When TlAl3Te5 (space group P21) is calculated with r2SCAN, the ΔHf is -0.53 eV atom⁻¹. We ran r2SCAN+rVV10 on Rb2 S3 Sn2 (space group I2₁3) and found that its atomic volume is 35.1 Å³ per atom. When Au2 Gd3 In1 (space group P3̄m1) is calculated with r2SCAN, the magnetic moment is 0.00 μB per atom. When In2 N4 Sn1 Zn1 (space group I4̄2m) is calculated with HSE06 with spin-orbit coupling, the theoretical band gap is 0.80 eV.